First-principles data

a near-interface Al–H complex (Al on the Si site) in SiO2/Si(001) (d_int = 3.6 Å (in Si, from interface #1)) was studied in HSE06 (remark: one site in one model; shallow levels aren't counted), where its equilibrium charge state for any Fermi level position in the Si gap equals 0.00 e.
Within HISS, the oxygen vacancy with added hydrogen near the interface between HfSiO4 and (001) silicon (depth 0.4 Å into a-HfSiO4 above interface 1, the upper Si(001) face) (remark: one site in one model; shallow levels aren't counted) is found to have an equilibrium charge state for any Fermi level position in the Si gap of 1 e.
Si on Hf's site near the interface of HfO2 on Si(001) (2.4 Å into the amorphous HfO2 from interface 2, the lower (001) face of Si against HfO2, at a site bonded to 7 O) was studied in HISS (remark: one site in one model; shallow levels aren't counted), where its equilibrium charge state for any Fermi level position in the Si gap equals 0.00 e.